Computed values

Σ5 (210)[001] symmetric tilt grain boundary in fcc Al, pulled along its normal at 0 K with the lateral lattice held, 32-site bicrystal 4.0 Å across at its narrowest with boundaries 15 Å apart, 450 eV cutoff, strain counted from the clean bicrystal's length | r²SCAN (remark: not fully relaxed) | radius of the largest void, to the nearest nucleus (at 18% strain) 3.2 Å | largest lateral slip between neighbouring atoms (at 18% strain) 0.5 Å
non-crystalline In–Ga–Zn oxide with [In]:[Ga]:[Zn] = 2:1:1, Ga atom (neighbours O at 1.84, 1.86, 1.87 and 1.89 Å; nearest metal In at 3.06 Å; 2.47 Å from the defect) at interstitial H (charge 0; as H on metal; nearest metals In at 1.9 Å, Ga at 2.5 Å, In at 3.0 Å, Zn at 3.2 Å and In at 3.3 Å) | r²SCAN (remark: a learned potential made the glass; the structure isn't a minimum in HSE06; this form is never the stable one in HSE06) | net s spin on the atom (in its PAW sphere) -0.002 electrons | net p spin on the atom (in its PAW sphere) -0.003 electrons | net d spin on the atom (in its PAW sphere) 0.000 electrons
SiC (carborundum) in F-43m, no. 216, γ-line for a rigid shift of 1/2[110] on the (001) plane, d = 1.09 Å between the atomic planes on either side of the cut | r²SCAN (remark: not checked against measurements) | unstable stacking fault energy (relaxed only along the normal) 7641 mJ/m² | fraction of the slip at the energy's maximum (relaxed only along the normal) 0.5 | greatest restoring stress (relaxed only along the normal) 84.20 GPa
Ca2Os3B5 in C2, r2SCAN structure, axes b < c < a | GGA-PBEsol | mean Fermi velocity 3.32 ×10⁵ m/s
dissociation of H from adsorbed SiHOC(CH<sub>3</sub>)(CHC(CH<sub>3</sub>)(O)), leaving SiOC(CH<sub>3</sub>)(CHC(CH<sub>3</sub>)(O))* with H* also adsorbed, at Co(0001) | r2SCAN+rVV10//rev-vdW-DF2 (remark: the same calculation in rev-vdW-DF2 missed its lab check) | activation barrier from the adsorbed reactant 0.78 eV
the gas-phase dissociation CF3CF2CH3⁺ → CH3CFCF3 + F⁺, parent molecule: 1,1,1,2,2-pentafluoropropane | ωB97M-V//ωB97X-D3(BJ) (remark: not checked against measurements) | dissociation energy at 0 K 11.12 eV
reaction Ru(tmm)(CO)3* → Ru(CH2C(CH)CH2)(CO)3* + H* on Ru(0001) precovered with 3.8 NH per nm², 1.59 nm² cell, tmm: trimethylenemethane | harmonic transition-state theory on optB88-vdW//rev-vdW-DF2 (remark: the same calculation in rev-vdW-DF2 missed its lab check on clean surfaces' barriers; an adsorbed state may be short-lived; may be too fast, as any rise to the separated fragments isn't counted) | log10 of the forward rate constant in s⁻¹ (200 °C) 9.0 | log10 of the forward rate constant in s⁻¹ (300 °C) 9.7 | log10 of the forward rate constant in s⁻¹ (400 °C) 10.2
non-crystalline In–Ga–Zn oxide with [In]:[Ga]:[Zn] = 1:3:6, Ga atom (with a share of the trapped electrons; neighbours O at 1.82, 1.85 and 2.00 Å; nearest metal Ga at 2.53 Å; 1.67 Å from the defect) at an O vacancy (charge 0; the missing O was bonded to 1 In, 2 Ga and 1 Zn; nearest metals Ga at 1.6 Å, Ga at 1.7 Å, Zn at 1.8 Å, In at 2.8 Å and Ga at 3.2 Å) | r²SCAN (remark: not checked against measurements; a learned potential made the glass; with the core hole its sign may differ) | initial-state Ga 1s binding-energy shift (relative to its element's mean in the defect-free film) 0.35 eV | initial-state Ga 1s binding-energy shift (relative to the same atom without the defect) 0.23 eV
the aqueous cleavage of the Ge-F bond of [GeF5-F]²⁻ by OH⁻, 3 further explicit waters, etchant at 1 mol/L, dissociative path | ωB97M-V/SMD//B3LYP-D4 (remark: this method missed its lab check; continuum solvation is poor at so high a charge) | electronic energy of the reactant complex relative to the separated reactants -36.8 kJ/mol | electronic energy of the intermediate relative to the separated reactants (with the bond broken and nothing in its place) 75.1 kJ/mol | electronic energy of the product complex relative to the separated reactants -74.1 kJ/mol
the reaction CHC(O)CF(O)O* → CHC(O)CFO* + O* on Cu(111) | rev-vdW-DF2 (remark: not checked against measurements) | reaction energy (each species adsorbed separately) -0.53 eV
wet-etch step in which aqueous HF<sub>2</sub>⁻ breaks the Si-N bond of the SiBN cluster model Si(OH)<sub>3</sub>-NHBH<sub>2</sub>, explicit solvation by 3 further H2O, 1 mol dm⁻³ etchant, by an associative mechanism | ωB97M-V/C-PCM//B3LYP-D4 (remark: this method missed its lab check; the change with temperature is unreliable; ωB97M-V's Si-N barriers are far below those from measured etch rates) | log10 of the Eyring rate per bond in s⁻¹ (80 °C, 1 mol/L of etchant) 0.3
interstitial H in amorphous In-Ga-O with an In/Ga atomic ratio of 2/1, H bound to a pair of In atoms at distances of 1.93 and 1.94 Å, q = -1, no O closer to H than the one at 2.42 Å | r²SCAN (remark: a learned potential made the glass; this method's wavenumbers just missed their lab check) | highest harmonic wavenumber of H 1518 cm-1 | Bader charge of H -0.50 e
RhHfSi in Pnma, no. 62, geometry optimized at the r²SCAN level, axis convention b < a < c | r2SCAN with spin–orbit coupling + Boltzmann transport with a constant mean free path (remark: the same calculation in r2SCAN missed its lab check) | apparent carrier density from the size of the mean Hall coefficient at 295 K 8.37 ×10²² cm⁻³ | Hall mobility at 295 K per nm of mean free path 0.431 cm²/(V s)
Si(001)-(2×1) surface covered with adsorbed hydrogen, band of the wag of SiH2 bonded to two Si (one mode per cell) at the reacting site before the step H* + H* → H2(g) (with both atoms from the first of two neighbouring top atoms that aren't dimerised (SiH-H and GeH-H); each site atom also has an outer H), simulation cell of 2.4 nm² | rev-vdW-DF2 (remark: not checked against measurements) | infrared intensity (per cell, field normal to the surface) 0.0 km/mol
HCl-adsorbed aminated monoclinic HfO<sub>2</sub>(001) (5.7 HCl/nm² on a surface with 3.8 bridging NH<sub>2</sub>/nm² and 3.8 bridging OH/nm²), cell area 1.05 nm² | r2SCAN+rVV10 (remark: a rebuilt layer, which a real surface needn't reach; the starting surface has a lower form) | shift of the vacuum level from the unmodified surface (against the potential deep in the slab) 0.86 eV
amorphous Si<sub>3</sub>N<sub>4</sub> with 4.3×10¹⁴ cm⁻² NH<sub>2</sub> and 4.3×10¹⁴ cm⁻² NH, reaction N-H* + SiMe2(NMe2)2 → N-SiMe2(NMe2)* + HNMe2 (SiMe2(NMe2)2 = bis(dimethylamino)dimethylsilane), supercell area of 1.16 nm² | r2SCAN+rVV10 (remark: this method missed its lab check on barriers; its edge-sharing tetrahedra may be unusually reactive; one patch of a glass that a learned potential made; the slab has a lower form) | activation barrier (from the adsorbed state) 1.43 eV | transition-state energy (relative to the separated reactants) 0.68 eV